Calculated properties

Within HSE06 on r2SCAN geometries, an In atom (bonded to 5 O; 3.05 Å from the defect) at interstitial H (charge -1; as H on metal; nearest metals In at 1.8 Å, Ga at 3.0 Å, Ga at 3.0 Å, In at 3.0 Å and Zn at 3.1 Å) in InGaZnO4 in a low-density amorphous state at 4.75 g/cm³ (remark: such values missed their lab check, which had only other elements; a learned potential made the glass; usually not the lowest form at this charge) is found to have a quadrupole coupling C_Q of ¹¹⁵In of 317 MHz.